Computed values

crystal & symmetry & case & method & remark & result \\
\hline
surface reaction Si2H6(ads) → SiH3SiH2(ads) + H(ads) on Ni/Si-terminated NiSi(111) initially covered with PF3 at 2.6 per nm² & - & 1.16 nm² surface supercell & harmonic transition-state theory on r²SCAN+rVV10//rev-vdW-DF2 & the same calculation in rev-vdW-DF2 missed its lab check on clean surfaces' barriers; the layer rearranges into a higher form than its reference, and a lower one may exist; any barrier to entering the layer is left out & log10 of the reaction probability per collision from the gas (300 °C, if the layer doesn't block it) -1.4 \\
slab of Si(111) in which every first-layer atom is bonded to one OH & - & etch step (*Si)3Si(OH) + H2O(g) → (*Si)2Si(OH)2 + *SiH (H2O breaking the Si-Si back bond), 1.15 nm² supercell & HSE06-D3(BJ)//r²SCAN+rVV10 with a ωB97M-V cluster correction & not checked against measurements & adsorption energy before reaction (negative if bound) -0.75 eV; reaction energy (from the separated reactants to the product) -0.53 eV \\
quartz (silicon(IV) oxide) & P3_221 & Hf_Si-Hf_Si pair, charge -1, spin 1/2, about C1 symmetry, nucleus: O with 2 Si at 1.61 to 1.62 Å, 3.57 Å from the atom with the most spin & hybrid DFT (HSE06) & - & isotropic ¹⁷O hyperfine coupling a -16.6 MHz; axial ¹⁷O hyperfine coupling b (A∥ = a + 2b) -1.21 MHz; quadrupole coupling eQVzz/h of ¹⁷O -5.25 MHz; field-gradient asymmetry η 0.26; net spin on the atom (in its Voronoi cell) 0.032 electrons; net s spin on the atom (in its PAW sphere) 0.002 electrons \\
zinc-blende boron nitride & - & point defect Mo_i, in the most stable geometry along its diffusion pathway & DFT (r2SCAN) & a rival form or path lies close; not checked against measurements & lowest principal value of the elastic dipole (positive if it expands the crystal) (charge +2, Fermi level at the valence band top) 25.4 eV; middle principal value of the elastic dipole (positive if it expands the crystal) (charge +2, Fermi level at the valence band top) 41.2 eV; highest principal value of the elastic dipole (positive if it expands the crystal) (charge +2, Fermi level at the valence band top) 114.7 eV \\
amorphous InZnO_x (In/Zn = 1/1) & - & O atom (bonded to 3 In and 1 Zn; to 4 In without the defect; 3.82 Å from the defect) at an O vacancy holding two H (charge +2; as one H on metal and a hydroxyl; the missing O was bonded to 3 In; nearest metals In at 1.9 Å, In at 2.3 Å, In at 2.7 Å, Zn at 3.3 Å and Zn at 3.4 Å) & DFT (r2SCAN) & such values missed their lab check; a learned potential made the glass; includes a lasting rearrangement of the glass & quadrupole coupling C_Q of ¹⁷O 5.33 MHz; field-gradient asymmetry η 0.50 \\
clean Ir(111) & - & band of the skeletal bend at N bonded to two C and two Ir (mixed with the skeletal bend at Ir bonded to 9 Ir and N; the 3rd highest in wavenumber of 3 such; one mode per cell) at the reacting site before the step SiMe3* → SiMe2* + Me* (earlier: SiMe3(NMe2) dissociates at its bond to NMe2), 1.0 nm² supercell & r²SCAN+rVV10 & such values missed their lab check in r2SCAN+rVV10 & harmonic wavenumber 330 cm-1; harmonic wavenumber with D in place of H 299 cm-1 \\
Si2N2O & Cmc21 & Co on Si's site, net spin 4 μB at charge -1 and 3 μB at charge -2 & HISS & such barriers missed their lab check, and real ones can be far lower & Marcus capture barrier (electron capture at charge -1) 2.45 eV \\
ordered Hf0.5Zr0.5O2 & Pc & point defect S_O, O site, 2 Hf + 1 Zr neighbours at a mean 2.11 Å, net moment 0 μB at charge +4 and 1 μB at charge +3, metastable form at charge +4 & DFT (r2SCAN) & it has rearranged away from the named sites; one charge is never the lowest (negative U); the host also self-traps holes; such energies were too low in their lab check & vertical photoionization energy (hole release from charge +4) 2.74 eV \\